DFT results

Q: What does r2SCAN+rVV10 give for the reaction GaCH3(g) + H* → GaH(CH3)* (insertion in a surface bond) at a surface Si atom on H-covered Si(001)-2×1 (2.36 nm² cell)?
A: The Ga-Si distance at the transition state (a bond that the reaction forms) is 2.33 Å, the Ga-H distance at the transition state (a bond that the reaction forms) is 1.85 Å and the Si-H distance at the transition state (a bond that the reaction breaks) is 1.78 Å.